We ran r²SCAN on powellite (calcium molybdenum oxide) and found that its formation enthalpy is -2.75 eV per atom. When it is measured, the formation enthalpy is -369.5 kcal/mol (298 K).
When the Pd$_4$Ti$_2$HfSb$_4$(101) surface in I-42m, tetragonal (top layer Sb, then Pd, from the bulk band edges) is calculated with r²SCAN, the ionization potential is 4.93 eV.